First-principles data

We ran r2SCAN meta-GGA on TiTaNi5Pt (Pmm2) and found that its B0 is 231 GPa.